mBJ run on AgHg2BTe4 (space group I-4) finished: conduction-band effective mass = 0.06 m₀
rSCAN run on KCdSb (space group P6₃/mmc) finished: conduction-band effective mass = 0.04 m₀
LDA run on GaAl₂B₂As₅ (space group R3m) (remark: doubtful: the gap is so narrow that the bands may be inverted) finished: conduction-band effective mass = 0.23 m₀
AM05 run on NaBiTi₂O₆ (space group Imm2) finished: conduction-band effective mass = 0.89 m₀